Compound & Case & Theory & Remark & Result \\
\hline
InAs(110) (clean surface) & surface In atom (bonded to 3 As, and to C of the adsorbate; 0.1 Å below the adsorbate-free surface's top heavy atom) beside the adsorbed product of the step ZnEt2 → ZnEt* + Et*, adsorbed at an areal density of 0.64/nm² & PBEsol ΔSCF on r2SCAN+rVV10 geometries & its lab check passed, but had no case like this; the product may have lower forms & core-level In 3d5/2 binding-energy shift (relative to the substrate's own line) -0.22 eV \\
Ge(100)-(2×1), with one OH and one H on each dimer, and every OH on the same side of the row & In atom (in C2H6In; bonded to 2 C, and to 2 O of the surface) of the adsorbed product of the step O-H* + InMe3 → O-InMe2* + CH4, coverage 0.78 per nm² & PBEsol ΔSCF on r2SCAN+rVV10 geometries & not checked against measurements; the product may have lower forms & core-level In 3d5/2 binding-energy shift (relative to In bonded to 3 C in gaseous InMe3) -1.36 eV \\
(111) facet of In₂O₃ in the bixbyite structure, hydroxylated to 3.4 bridging OH per nm² & surface In atom (bonded to 5 O, and to O of the adsorbate; 1.7 Å below the adsorbate-free surface's top heavy atom; one of 2 alike) beside reacted acetic acid (split into C2H3O2 (on In) and H (on O)), adsorbed at an areal density of 0.56/nm² & r2SCAN ΔSCF on r2SCAN+rVV10 geometries & other products may be lower & core-level In 3d5/2 binding-energy shift (relative to the substrate's own line) 0.35 eV; initial-state part of the In 3d5/2 shift (relative to the substrate's own line) 0.26 eV; final-state (screening) part of the In 3d5/2 shift (relative to the substrate's own line) 0.09 eV \\
InP(110) (clean surface) & surface In atom (bonded to 3 P, and to C of the adsorbate; level with the adsorbate-free surface's top heavy atom) beside the adsorbed product of the step ZnEt2 → ZnEt* + Et*, adsorbed at an areal density of 0.68/nm² & PBEsol ΔSCF on r2SCAN+rVV10 geometries & its lab check passed, but had no case like this; the product may have lower forms & core-level In 3d5/2 binding-energy shift (relative to the substrate's own line) -0.29 eV \\
TiN(100) (clean surface) & In atom (in C2H6In; bonded to 2 C, and to N and Ti of the surface) of the adsorbed product of the step InMe3 → InMe2* + Me*, adsorbed at an areal density of 0.86/nm² & PBEsol ΔSCF on r2SCAN+rVV10 geometries & not checked against measurements; the product may have lower forms & core-level In 3d5/2 binding-energy shift (relative to In bonded to 3 C in gaseous InMe3, after adding the adsorbate-free surface's work function) -3.93 eV \\